We ran DFT-PBE on the (110) surface of ThSi2-type BaGe2 (space group I41/amd) (5.0 Å film) and found that its E_vac − EF is 2.33 eV. We ran DFT-PBEsol on the B3Sb2As(100) surface (space group Imm2, no. 44) (5.4 Å film) and found that its E_vac − EF is 5.19 eV. We ran DFT-PBE on the Rb3Bi(0001) surface (space group P63/mmc, no. 194) (17.4 Å film) (remark: doubtful) and found that its E_vac − EF is 2.18 eV. When the (11-20) surface of α-Zr (space group P63/mmc) (9.6 Å film) is calculated with BLYP, the E_vac − EF is 2.80 eV. As measured, Zr (α, P63/mmc) has a work function of 4.05 eV. When the (001) surface of MgPb (space group C2/m) (10.7 Å film) is calculated with RPBE, the E_vac − EF is 3.70 eV. When a nanosheet of MnBi2S2Te2 (space group R3m, no. 160) (2 layers) is calculated with DFT (LDA) (remark: doubtful), the E_vac − EF is 4.45 eV. When the TaMo(010) surface (space group Cmmm, no. 65) (14.0 Å film) is calculated with DFT-PBE, the E_vac − EF is 4.64 eV. We ran BLYP on the (11-20) surface of WMoC2 (space group P-6m2) (4.3 Å film) and found that its E_vac − EF is 3.82 eV.